{"formula": "3C-SiC", "sg": "F-43m", "case": "Rh on Si's site, charge +1", "xc": "r²SCAN + T-matrix", "remark": "not checked against measurements; the defect's scattering is probably a little low; a weak resonance can come from the cell's size", "ν_res for phonon scattering [THz]": 4.6}